First-principles data

[ωB97X-D3(BJ)] gas-phase conversion of Al(CH3)2Cl to Al(CH3)BrCl via protonolysis by HBr with release of CH4: r(Al–Br) for the bond formed in the first product = 2.24 Å, MBO(Al–Br) for the new bond in the first product = 1.20, net atomic charge of Al in the first product by Hirshfeld partitioning = 0.53 e, interatomic distance R(H-C) of the newly created bond in the second product = 1.10 Å, Mayer bond index for the H-C bond formed in the second product = 1.00
[ωB97X-D3(BJ)] saddle point for the gas-phase BBr3 + Al(CH3)2Cl → BBr2Cl + Al(CH3)2Br ligand-exchange reaction, singlet pathway, elementary step 1 of 2: aluminum–bromine distance for the bond that the reaction forms = 2.66 Å, Mayer bond index of the Al-Br bond that the reaction creates = 0.35
[ωB97X-D3(BJ)] the product complex of the gas-phase ligand exchange BBr3 + AlI3 → BBr2I + AlBrI2, singlet: aluminum–bromine distance for the bond that the reaction forms = 2.25 Å, Mayer bond index of the Al-Br bond that the reaction creates = 1.18
[ωB97X-D3(BJ)] the reactant complex of the gas-phase ligand exchange BBr(CH3)2 + Al(CH3)3 → B(CH3)3 + Al(CH3)2Br, singlet: aluminum–bromine distance for the bond that the reaction forms = 2.74 Å, Mayer bond index of the Al-Br bond that the reaction creates = 0.27